DFT results

compound & symmetry & case & method & remark & result \\
\hline
YAgSe2 & P212121 & (001) surface, 13.6 Å film & HSE06 & - & ionization potential (IP) 6.45 eV \\
ScFe$_{4}$As$_{2}$(001) surface & P4$_{2}$/mnm & 9.3-Å-thick slab & HSE06 & doubtful: it includes the strain energy of another functional's geometry & E$_{surf}$ 1.00 J m⁻² \\
KRuTeO$_{6}$(11-20) surface & P312 & 10.4-Å-thick slab & SevenNet-0 (machine-learned potential) & not the ground state & E$_{surf}$ 0.49 J m⁻² \\
Mn$_{2}$CuGe & P4/mmm & - & r2SCAN+rVV10 & - & electronic density of states near the Fermi level (within about 0.4 eV) 0.618 states/eV per atom; spin polarization ratio near the Fermi energy -33.42 %; max. atomic spin moment m$_{s}$ 3.225 Bohr magnetons \\
Ga$_{2}$Al$_{6}$N$_{6}$AsP & Cm & - & SevenNet-l3i5 (machine-learned potential) & - & shear modulus (VRH average) 51.94 GPa; aggregate Young's modulus Y (VRH) 136.4 GPa; maximum zone-centre phonon frequency ω$_{max}$ of the modelled cell 666.8 cm⁻¹; mixing energy relative to GaAl$_{3}$N$_{3}$As and GaAl$_{3}$N$_{3}$P in the Pm structure 0.492 meV per atom; Poisson's ratio (Hill) 0.313; empirical Vickers hardness estimate 7.843 GPa \\
Sn$_{8}$Ge$_{3}$Si$_{5}$ & Pm & lead substitutional on tin (site 7 of 8), 1 out of 16 & r2SCAN & - & ΔE$_{sub}$ 0.45 eV \\
Co4InSe8 & F-43m & - & PBEsol & - & electronic density of states near the Fermi level (within about 0.4 eV) 0.618 states/eV per atom \\
ScSnO$_{2}$(11-20) surface & R-3m & 6.4-Å-thick slab & PBEsol & - & ionization potential (IP) 3.78 eV \\
Ba$_{2}$Ag$_{2}$AsSb & P-6m2 & - & HSE06 & - & calculated lowest direct bandgap 0.401 eV; directionally averaged hole effective mass (harmonic mean) 0.099 m_0 \\
MgIn2CuAl3Ge2 & Amm2 & - & HSE12s & - & calculated E$_{gap}$ 0.00 eV \\
Hf$_{3}$SnS$_{8}$ & P2/m & - & r2SCAN+D3(BJ) & - & electron band mass 0.44 m_0 \\
Sr$_{3}$Al$_{2}$SnGe & Imm2 & - & r2SCAN & - & formation energy per atom -0.60 eV atom⁻¹ \\
VIr3 & P63/mmc & - & MS-B86bl & doubtful: it includes the strain energy of another functional's geometry & formation energy per atom -0.55 eV atom⁻¹ \\
VNi$_{3}$Se$_{4}$ & P-43m & neutral selenium vacancy, pure-element reservoirs, 32-atom supercell & r2SCAN+rVV10 & - & defect formation enthalpy ΔH$_{f}$ 3.28 eV \\
Ba5Sr4 & I4/mmm & - & HISS & - & electronic density of states near the Fermi level (within about 0.2 eV) 1.177 states/eV per atom \\
Pd$_{3}$Ni$_{3}$GeSi$_{5}$ & P4mm & neutral palladium vacancy (next to 1 Ge and 5 Si), pure-element reservoirs, 48-atom supercell & r2SCAN & - & defect formation enthalpy ΔH$_{f}$ 1.74 eV \\
lanthanum cobalt manganese oxide(11-20) surface & R-3 & 8.2-Å-thick slab & HSE06 & - & EA 4.42 eV \\
Sr2Ir2InSi & P4mm & neutral Sr vacancy (9-fold site), 24-atom cell, from the pure elements & PET-OMAD-S (machine-learned potential) & - & defect formation enthalpy ΔH$_{f}$ 1.63 eV \\
In3GaAl2N6 & R3 & - & HISS & - & calculated max. energy gap near E$_{F}$ 2.727 eV; calculated ε(lowest unoccupied) − ε(highest occupied) 2.727 eV \\
Hg$_{2}$Zn$_{2}$S$_{3}$Se & Cm & - & PBEsol & - & directionally averaged hole effective mass (harmonic mean) 0.140 m_0; shear modulus (VRH average) 21.94 GPa; aggregate Young's modulus Y (VRH) 59.18 GPa; Poisson's ratio (Hill) 0.348; longitudinal wave speed c$_{L}$ in a polycrystal 3.836 km s⁻¹ \\
Hf$_{2}$Se$_{3}$(010) surface & C2/c & 5.6-Å-thick slab & HSE06 & - & work function 3.92 eV \\
YPt$_{2}$Pd$_{3}$(0001) surface & R-3m & 14.0-Å-thick slab & HSE06 & doubtful: it includes the strain energy of another functional's geometry & E$_{surf}$ 1.44 J m⁻² \\
FeNi$_{6}$(10-11) surface & R-3 & 12.3-Å-thick slab & HISS & - & net spin moment 1.22 μ_B/atom \\
Co$_{2}$GaGe & Fm-3m & neutral germanium vacancy, 32-atom host supercell & PBEsol & doubtful & net magnetic moment of the simulation cell (spin only) 6.704 Bohr magnetons \\